thermal ALD of Ru on Ru(0001) from Ru(EtCp)(dmpd), then CH3CH2I, then H2, doses: 10 Pa for 2 s then 100 Pa for 10 s then 100 Pa for 10 s, with 5 s purges, dmpd: 2,4-dimethylpentadienyl
functional: a mean-field microkinetic model on r2SCAN+rVV10//rev-vdW-DF2 (worse than guessing on published processes)
remark: this model missed its lab check; the model has no sink for the precursor's carbon, so any that stays limits growth; self-limited growth, with solid C favoured
net areal density of Ru atoms added per cycle at 300 °C: 0.49 atoms/nm²
net areal density of Ru atoms added per cycle at 400 °C: 0.69 atoms/nm²